Computed values

r²SCAN run on amorphous In-Ga-Zn-O (In:Ga:Zn = 1:2:1), O atom (bonded to 2 In, 1 Ga and 1 Zn; 3.87 Å from the defect) at interstitial H (charge -1; as H on metal; nearest metals Ga at 1.6 Å, Zn at 2.1 Å, In at 2.8 Å, Zn at 3.0 Å and Zn at 3.2 Å) (remark: not checked against measurements; a learned potential made the glass; usually not the lowest form at this charge; without the cell's charged background, about 0.2 eV higher per unit of positive charge; with the core hole its sign may differ) finished: initial-state O 1s core-level binding energy shift relative to the O average in the defect-free film = 0.14 eV, initial-state O 1s core-level binding energy shift relative to the same atom in the defect-free structure = -0.05 eV
r²SCAN+rVV10 run on clean (100) facet of the cubic polymorph of TaN (distorted structure), Cl atom (bonded to Mo) of intact adsorbed MoCl5, surface coverage 0.65 nm⁻² (remark: the thin slab distorts; the surface is metastable, as it has a lower form; may be in another magnetic state) finished: interatomic distance between bonded Cl and Mo atoms = 2.39 Å, Δz above the uppermost heavy atom of the adsorbate-free surface = 4.0 Å
HISS run on B on Si's site near the interface of HfO2 on Si(001), 3.1 Å into the Si from interface 1, the upper (001) face of Si against HfO2 (remark: one site in one model; the same calculation in HSE06 missed its lab check) finished: 0/-1 trap level above the silicon valence band edge = 0.16 eV
r²SCAN+rVV10 run on rutile SnO2(110) fluorinated to a coverage of 9.3 F atoms/nm², reaction Sn(SCH3)* + 3 F* → Sn vacancy + SnF3(SCH3)(g) at a top Sn atom (originally bonded to 5 O and 1 F), 1.29 nm² surface cell (remark: not checked against measurements; a structure isn't fully relaxed; its electronic state is in doubt; sensitive to the slab's thickness) finished: desorption energy (E_des) of the etch product = 5.69 eV
RPBE run on fluorine at the [1-10] tilt Σ11 (113) symmetric coincidence-site-lattice grain boundary in FCC Al, solute coverage of one atom per 0.93 nm² (remark: the same calculation in r2SCAN missed its lab check) finished: segregation energy from its most stable form, off the lattice sites beside an empty Al site, in bulk Al (negative if bound) (most stable site) = -0.45 eV
ωB97M-V//ωB97X-D3(BJ) run on abstraction reaction AlF3 + GeH3 → AlF2 + GeH3F in the gas phase finished: ΔHr(T = 298 K) = 119.4 kJ mol⁻¹, Gibbs free energy of reaction at 100 °C and 1 bar = 115.7 kJ mol⁻¹, Gibbs free energy of reaction at 200 °C and 1 bar = 114.8 kJ mol⁻¹, Gibbs free energy of reaction at 300 °C and 1 bar = 114.0 kJ mol⁻¹, Gibbs free energy of reaction at 400 °C and 1 bar = 113.3 kJ mol⁻¹
r²SCAN + T-matrix run on ZnInGaO4 (R3m, rhombohedral), Nb replacing In, modeled as ordered, charge state q = +2 (remark: not checked against measurements; the defect's scattering is probably a little low; a charged defect's resonance can depend on the cell's size; the change in the bonds probably reaches beyond the atoms calculated; the real, disordered material conducts heat much less well) finished: ν_res, lowest resonant scattering frequency of phonons, sharp or broad, from phase shifts = 2.0 THz
binary-encounter-Bethe (BEB) theory on G0W0 levels//ωB97X-D3(BJ) run on gaseous Bi(OtBu)3, name: tris(tert-butoxo)bismuth (remark: this method missed its lab check) finished: peak electron-impact total ionization cross section (TICS) = 45.8 Å²